DFT results

RPBE gives nickel at the Σ5 (210)[001] symmetric tilt grain boundary in fcc rhodium (one solute atom per 0.81 nm²) (remark: the same calculation in r2SCAN missed its lab check) a segregation energy from a substitutional site in bulk Rh (negative if bound) (most stable site) of -0.19 eV. r²SCAN+SOC gives In3Pd2 in #164 (remark: not checked against measurements) a squared Drude plasma energy (along a) of 38.1 eV² and a squared Drude plasma energy (along c) of 23.4 eV². B2GP-PLYP-D3(BJ)//ωB97X-D3(BJ) predicts that gaseous HfCl3(NH3) (name: amminetrichlorohafnium) (remark: not checked against measurements) has a vertical ionization energy of 6.79 eV, an adiabatic ionization energy of 5.79 eV, a vertical electron affinity of 0.74 eV, an adiabatic electron affinity of 1.00 eV and an anion vertical detachment energy of 1.25 eV. LC-ωPBE-D3(BJ)/SMD//B3LYP-D4 with no outer waters predicts that the aqueous conversion of [Ta(C7H5O2)(OH)4(H2O)] (distorted octahedral, singlet, ligand bound by 1 carboxyl O) to [Ta(C7H5O2)(OH)4] (octahedral, singlet, ligand bound by 2 carboxyl O) (balanced by liquid water; ligand, in any protonation state: benzoate) (remark: not checked against measurements) has a standard Gibbs energy change at 25 °C of 7.7 kJ/mol. transition-state theory on r²SCAN+rVV10 gives one He atom in amorphous-phase ZrSiO4 (at one cell's bottleneck, in a ring of 2 Zr, 3 Si and 5 O atoms, centred 1.96 Å from the nearest atom of the undisturbed glass, closest contact He to O 2.18 Å) (remark: this method missed its lab check on average over such films; a learned potential made the glass; uncertain by an order of magnitude or more; a real film may be far more permeable) a log10 of the permeability in mol/(m s Pa) (that cell's, dilute gas, 25 °C) of -25.4, a log10 of the permeability in mol/(m s Pa) (that cell's, dilute gas, 200 °C) of -20.9, a log10 of the permeability in mol/(m s Pa) (that cell's, dilute gas, 400 °C) of -18.6 and a log10 of the permeability in mol/(m s Pa) (that cell's, dilute gas, 900 °C) of -16.2. r2SCAN gives indium(III) phosphide in #216 (in shear on (111) along [1-10], other stresses relaxed) (remark: this method missed its lab check) an ideal shear strength (first peak of the true stress) of 5.41 GPa and a ratio of the ideal strength to the shear modulus of 0.201. r²SCAN+rVV10//rev-vdW-DF2 gives MoO2(CH3)Cl* dissociation into MoO2Cl* and CH3* on Mo(110) (remark: this method puts whole depositions too far uphill) a reaction energy (each species adsorbed separately) of -0.41 eV. a collision-limit estimate on ωB97M(2)//PBE0-D3(BJ) predicts that the gas-phase reaction [Cd(NEt2)2]2 → 2 Cd(NEt2)2 (remark: not checked against measurements) has a log10 of an upper bound on the high-pressure rate constant in s⁻¹ (200 °C) of 5.7, a log10 of an upper bound on the high-pressure rate constant in s⁻¹ (300 °C) of 8.4 and a log10 of an upper bound on the high-pressure rate constant in s⁻¹ (400 °C) of 10.3. HISS + one-dimensional multiphonon theory with HSE06 coupling gives a vacancy of Hf in HfSiO4 in I41/amd (net spin 2 μB at charge +2 and 1 μB at charge +1, in a metastable form at charge +1) (remark: such values missed their lab check badly, and real capture can be far faster) a direct multiphonon capture cross-section at 300 K (hole capture at charge +1) of 1.1e-18 cm². PBEsol on r²SCAN+rVV10 geometries gives perovskite-phase SrTiO3 with 1 magnesium and 2 niobium co-substituted for titanium in every 4 formula units (lowest arrangement found, stress-free, space group P1, pseudocubic axes a ≤ b ≤ c) (remark: this method missed its lab check) an optical permittivity along a of 5.12, an optical permittivity along b of 5.10 and an optical permittivity along c of 5.10. harmonic transition-state theory on rev-vdW-DF2 gives Ta(CH3)2(NH)Cl2* dissociation into Ta(CH3)(NH)Cl2* + CH3* on the nitrogen-terminated (10-11) surface of ε-TaN (remark: this method missed its lab check on barriers; a reactant or product has no intact minimum) a log10 of the backward rate constant in s⁻¹ (300 °C, per site at unit coverages) of -4.0. transition-state theory on r²SCAN+rVV10 predicts that the reaction O-H* + Hf(NMe2)4 → O-Hf(NMe2)3* + HNMe2 (Hf(NMe2)4 = tetrakis(dimethylamido)hafnium) at a full inhibitor layer of acetic acid (bound by AcOH + OH* → C2H3O2* + H2O; 3.4 per nm²) on amorphous WO3 with an OH density of 4.1 nm⁻², as a model of native W oxide (1.46 nm² cell, gas at 10 Pa) (remark: not checked against measurements; from a constrained structure, not a true saddle; may be too low, as electrons probably enter the slab's coarsely sampled conduction band; one patch of a glass that a learned potential made; the true top may be higher; with estimated vibrations) has a Arrhenius activation energy of the reaction from the adsorbed state (250 °C) of 0.72 eV, a log10 of the prefactor of the reaction from the adsorbed state in s⁻¹ (250 °C) of 13.4, a log10 of the rate constant of the reaction from the adsorbed state in s⁻¹ (250 °C) of 6.5, a log10 of the reverse rate constant in s⁻¹ (250 °C) of 3.3 and a log10 of the reaction probability per collision (250 °C) of -2.9. HSE06-D3(BJ)//r²SCAN+rVV10 gives the reaction H* + H* → H2(g) (recombinative desorption) at two neighbouring top atoms (In-H and Ga-H) on H-passivated GaN(0001) (H on three top atoms in four, 1.05 nm² cell) (remark: r2SCAN+rVV10 missed its lab check on barriers) an activation barrier of 1.57 eV, a reverse barrier (from the adsorbed products) of 0.14 eV and an overall barrier (largest rise from any state to a later one, desorption included) of 1.67 eV. harmonic transition-state theory on rev-vdW-DF2 gives the reaction AlH(Me-amd)* → Al(Me-amd)* + H* on Al/Sc-terminated Al3Sc(111) (Me-amd: N,N'-dimethylacetamidinate) (remark: this method missed its lab check on barriers) a log10 of the forward rate constant in s⁻¹ (200 °C) of 7.7, a log10 of the forward rate constant in s⁻¹ (300 °C) of 8.8, a log10 of the forward rate constant in s⁻¹ (400 °C) of 9.5 and a log10 of the backward rate constant in s⁻¹ (300 °C, per site at unit coverages) of 11.0. r2SCAN predicts that an O atom (of a hydroxyl; neighbours In at 2.24 Å (which has 6 O), In at 2.26 Å (6 O), In at 2.27 Å (6 O); H at 0.996 Å; 1.0 Å from the defect) at interstitial H (charge -1; as a hydroxyl; nearest metals In at 2.9 Å, In at 2.9 Å, In at 2.9 Å, In at 3.0 Å and In at 3.0 Å) in In2O3 with an amorphous structure (remark: such values missed their lab check; a learned potential made the glass; it may ionize in a larger cell; metals trap two of the electrons, and in HSE06 such forms are almost never as stable as charge +1; includes a lasting rearrangement of the glass) has a quadrupole coupling C_Q of ¹⁷O of -4.96 MHz and a field-gradient asymmetry η of 0.16. HSE06 on r²SCAN+rVV10 geometries gives rutile-type TiO2 ((111) film at +3% biaxial strain, space group Cc) (remark: not checked against measurements) a calculated band gap of 3.5 eV. PBEsol gives t-phase HfO2 (P42/nmc) with 6.25% In (cation-site basis) and 1.56% compensating O vacancies (O-site basis) (clamped to the polar phase's (001) plane at 0% biaxial strain, in its own lowest orientation, one quasi-random Hf30In2O63 cell) (remark: not checked against measurements; the tetragonal cell is distorted, and is tetragonal only on average) a mean optical permittivity of 5.09. HSE06 on r²SCAN geometries gives an O atom (bonded to 1 In, 1 Ga and 2 Zn; 4.00 Å from the defect) at interstitial H (charge -1; as a hydroxyl; nearest metals Zn at 2.5 Å, Ga at 2.6 Å, Zn at 2.6 Å, Ga at 2.8 Å and In at 2.8 Å) in amorphous InGaZnO4 (cooled at 270 K/ps) (remark: such values missed their lab check; a learned potential made the glass; it may ionize in a larger cell; metals trap two of the electrons, and in HSE06 such forms are almost never as stable as charge +1) a quadrupole coupling C_Q of ¹⁷O of 2.72 MHz. LAK on r²SCAN geometries gives an O atom (bonded to 4 In at 2.08 to 2.37 Å) in amorphous In-Ga-Zn oxide (In:Ga:Zn = 10:1:1) (defect-free, quenched sample 3) (remark: such values missed their lab check; a learned potential made the glass; the sign means little, as η is near 1) a quadrupole coupling C_Q of ¹⁷O of 2.49 MHz. r²SCAN+rVV10 predicts that a Mo atom (in ClMoO2; bonded to 2 O and Cl, and to O of the surface) of the adsorbed product of the step O-H* + MoO2Cl2 → O-MoO2Cl* + HCl on GaAs(110) with coadsorbed OH and H, one on each first-layer Ga and As atom, respectively (coverage 0.74 per nm²) (remark: the surface is metastable, as it has a lower form; the product may have lower forms) has a bond length Mo-O of 1.70 Å, a bond length Mo-Cl of 2.26 Å, a bond length Mo-O (to the surface) of 1.80 Å and a height above the adsorbate-free surface's top heavy atom of 1.4 Å. r2SCAN gives oxygen-deficient m-Hf0.5Zr0.5O2, S.G. P21/c, 1.56% of the oxygen sublattice vacant without charge compensation (clamped to the polar phase's (001) plane at 0% biaxial strain, in its own lowest orientation, one quasi-random Hf16Zr16O63 cell) (remark: not checked against measurements) a calculated band gap (counting any defect levels) of 1.7 eV. HSE06 on r²SCAN+rVV10 geometries predicts that AlN (wurtzite), Sc content 37.5% of cation sites (stress-free, one quasi-random Al30Sc18N48 cell) (remark: this method missed its lab check) has a calculated band gap (counting any defect levels) of 4.5 eV. r²SCAN+rVV10 gives Te adatom on a freestanding 2H-MoTe2 monolayer (remark: not checked against measurements) a binding energy of the free neutral atom to the sheet (positive if bound) of 1.35 eV. r²SCAN+rVV10 predicts that Sn-doped, O-deficient polar orthorhombic Pca2_1 HfO2 with Sn on 6.25% of cation sites and uncompensated vacancies on 3.12% of O sites (stress-free, one quasi-random Hf30Sn2O62 cell, uniform polarization reversal through the tetragonal structure) (remark: not checked against measurements; the tetragonal structure is distorted) has a switching barrier of 80.7 meV per formula unit, an energy of the reversed state relative to the start, with the dopants left in place of 59.3 meV per formula unit and a spontaneous polarization (half the charge switched along c) of 45.7 μC/cm². TASK gives near-interface N vacancy in Si3N4/Si(111) (4.2 Å into the amorphous Si3N4 from interface 2, at a site bonded to 3 Si) (remark: one site in one model; one charge is only metastable; includes a wider rearrangement of the stack; not converged with the cell's size; the same calculation in HSE06 missed its lab check) a transition level above valence band of Si (0/-1) of 1.43 eV. PBE0-D3(BJ)//ωB97X-D3(BJ) predicts that the gas-phase dissociative electron attachment e⁻ + La(iPr-fmd)2 → La(iPr-fmd) + iPr-fmd⁻ (iPr-fmd: N,N'-diisopropylformamidinato) (remark: not checked against measurements; a ground state's spin is unsure) has a thermochemical threshold energy at 0 K of 2.92 eV. r2SCAN gives interstitial Li in zinc-blende Si0.5Ge0.5 (an ordered alloy, in the lowest form on its migration path) (remark: a rival form or path lies close; not checked against measurements) an isotropic principal value of the elastic dipole (positive if it expands the crystal) (charge +1, Fermi level at the valence band top) of 4.0 eV. HSE06 on r²SCAN geometries gives a Ga atom (bonded to 4 O; 2.69 Å from the defect) at interstitial H (charge -1; as H on metal; nearest metals In at 1.8 Å, Ga at 2.7 Å, In at 2.9 Å, Ga at 3.3 Å and Ga at 3.7 Å) in amorphous In-Ga-Zn-O (In:Ga:Zn = 2:2:1) (remark: such values missed their lab check; a learned potential made the glass; usually not the lowest form at this charge; includes a lasting rearrangement of the glass) a quadrupole coupling C_Q of ⁷¹Ga of 16.6 MHz. ωB97M-V//ωB97X-D3(BJ) predicts that the gas-phase dissociative electron attachment e⁻ + SiF3(OEt) → SiF2(OEt) + F⁻ (remark: not checked against measurements) has a thermochemical threshold energy at 0 K of 3.72 eV. r2SCAN gives an In atom (bonded to 5 O and 1 H; to 5 O without the defect; 2.23 Å from the defect) at an O vacancy holding two H (charge 0; as two H on metals; the missing O was bonded to 4 In; nearest metals In at 2.2 Å, In at 2.2 Å, In at 2.2 Å, In at 2.3 Å and In at 3.7 Å) in amorphous In-Ga-Zn oxide (In:Ga:Zn = 4:1:1) (remark: not checked against measurements; a learned potential made the glass; includes a lasting rearrangement of the glass; with the core hole its sign may differ) an initial-state In 1s binding-energy shift (relative to its element's mean in the defect-free film) of -0.28 eV and an initial-state In 1s binding-energy shift (relative to the same atom without the defect) of -0.14 eV. PBE0-D3(BJ)//ωB97X-D3(BJ) gives the gas-phase dissociative electron attachment e⁻ + Nb(OEt)5 → Nb(OEt)4 + OEt⁻ (remark: not checked against measurements) a thermochemical threshold energy at 0 K of 2.20 eV. r²SCAN on r²SCAN+rVV10 geometries predicts that a free-standing (001) film of 6 cation layers cut from tetragonal (P42/nmc) ZrO2 (indexed on a 3.6 × 3.6 × 5.2 Å cell, with 4 H2O taken up on each face per 26 Å² cell) (remark: the same calculation in r2SCAN+rVV10 missed its lab check; it may have no barrier to the lower form; only metastable) has a surface energy (mean of both faces, relative to the crystal and free H2O at 0 K) of -0.8 J/m² and an energy change from the bare film (per H2O taken up, negative if favorable) of -0.879 eV.